Calculated properties

| formula | symmetry | system | theory | remark | result |
|---|---|---|---|---|---|
| PtNiSi$_{2}$ | Pmc2$_{1}$, No. 26 | palladium atom occupying a nickel lattice site (Pd$_\text{Ni}$), 1 out of 8 | AM05 | doubtful: it includes the strain energy of another functional's geometry | energy of substitution 0.13 eV |
| PdIn$_{2}$ | - | (010) thin film, approximately 7 Å in thickness, {100}-oriented with respect to the parent tetragonal axes | DFT (r2SCAN) | - | electron work function 4.45 eV |